crystal  space group  functional  remark  alloy formation enthalpy from the C2/c parent compounds Cs3BAs2 and Cs3GaAs2 [meV per atom]
As4BCs6Ga  No. 5  HSE06  doubtful: it includes the strain energy of another functional's geometry  8.279